{"formula": "BPSG with an atomic ratio B:P:Si = 3:2:14 (modeled as Si28B6P4O75)", "case": "reaction Si-O + H2S → Si-SH + H-O of one molecule with one Si-O bond, avg. over 3 typical bond sites", "xc": "r2SCAN on r2SCAN+rVV10 geometries", "remark": "barely checked against measurements; the glass is a bond-switching model; probably about 0.2 eV too low, to judge by coupled cluster on molecules", "transition-state energy (relative to the free gas and the empty glass) [eV]": 2.54, "activation barrier (from the molecule's lowest state beside the bond) [eV]": 2.01}